First-principles data

- Be₆SiO₈ [Cmc2₁, orthorhombic]: G0W0 from r2SCAN calculated minimum direct gap minus fundamental gap from G0W0, excluding exciton binding 0.00 eV
- BaPdP₂O₇ [C2/m, monoclinic]: G0W0 from r2SCAN calculated minimum direct gap minus fundamental gap from G0W0, excluding exciton binding 0.04 eV
- NaBaTiTaO₆ [R3m, rhombohedral]: G0W0 from r2SCAN calculated minimum direct gap minus fundamental gap from G0W0, excluding exciton binding 0.00 eV
- cristobalite-like GeSe2 [I-42d]: G0W0 from r2SCAN calculated minimum direct gap minus fundamental gap from G0W0, excluding exciton binding 0.23 eV